DFT results

1. clean Si(001) (2×1) with two atomic layers of Ge on top, reaction SiH4(g) → SiH3* + H* (dissociative adsorption) at the two atoms of one dimer (bare Ge and bare Ge), 2.36 nm² cell: transition-state theory on RPBE//r2SCAN+rVV10 (remark: r2SCAN+rVV10 missed its lab check on barriers) log10 of the gas-surface reaction rate in s⁻¹ per free site at a reactant gas pressure of 1 Torr and 400 °C -3.6, log10 of the gas-surface reaction rate in s⁻¹ per free site at a reactant gas pressure of 1 Torr and 600 °C -2.0, log10 of the gas-surface reaction rate in s⁻¹ per free site at a reactant gas pressure of 1 Torr and 800 °C -0.9, log10 of the gas-surface reaction rate in s⁻¹ per free site at a reactant gas pressure of 1 Torr and 1000 °C -0.2